DFT results

amorphous InGaZnO4 of low density (5.24 g/cm³), In atom (with a share of the trapped electrons; neighbours O at 2.12, 2.14 and 2.34 Å; nearest metal Zn at 2.82 Å; 1.46 Å from the defect) at an O vacancy (charge 0; the missing O was bonded to 2 In and 2 Zn; nearest metals In at 1.5 Å, Zn at 2.3 Å, In at 2.3 Å, Zn at 3.3 Å and Ga at 3.4 Å) by HSE06 ΔSCF on r2SCAN geometries (remark: not checked against measurements; a learned potential made the glass) -> In 3d core-level binding energy shift relative to the In average in the defect-free film 0.03 eV